DFT results

1. SnSi₃C₆ (R3m): DFT-LDA average DOS within approximately ±0.2 eV of the Fermi level 0.208 states/eV per atom